Crystal; Space group; Case; Theory; Remark; Result
tetragonal LiGaCl₄; I4̄; -; HSE; -; calculated band gap 6.42 eV
trigonal HfZr₃Ti₃Tl; P3m1; -; r²SCAN; -; formation energy 0.04 eV per atom
rhombohedral IrS₂; R3̄m; -; DFT-LDA; doubtful: the average over energy may be far from the value at the Fermi level itself, and can even change the other way; density of states within about 0.2 eV of the Fermi level 0.821 states/eV per atom
HfTi2Pt4Sb4; Ama2; -; OFR2; doubtful: it includes the strain energy of another functional's geometry; formation energy -0.84 eV per atom
trigonal V₃WTi₂C₆; P3̄m1; -; PET-OMAD-S (machine-learned potential); -; volume 9.4 Å³ per atom
tetragonal Mg₂SeTe; P4̄m2; -; PBEsol+D3(BJ); -; volume 28.6 Å³ per atom
monoclinic Lu₂Si₂Se₇; C2/m; -; SevenNet-0 (machine-learned potential); -; volume 28.6 Å³ per atom
cubic TiRuAl₂; F4̄3m; +0.75% isotropic strain within the (111) plane; MACE-MPA-0 (machine-learned potential); -; volume 14.9 Å³ per atom
rhombohedral Pb₂Cd₂SnSe₅; R3m; R3m-ordered, unlike-pair fraction 12%; HSE; -; calculated band gap 0.84 eV
tetragonal Sr₄Al₂C; I4₁/amd; same cell size and shape as Sr₄In₂C; MS-PBEl; -; density of states within about 0.4 eV of the Fermi level 0.866 states/eV per atom
cubic CsNa₂As; Fm3̄m; -; HSE; -; formation energy -0.32 eV per atom
tetragonal AuIn₃Sb₂Te₂; P4̄m2; -; HSE; doubtful: the run may have ended in a false, metastable or unconverged electronic or spin state; calculated band gap 0.00 eV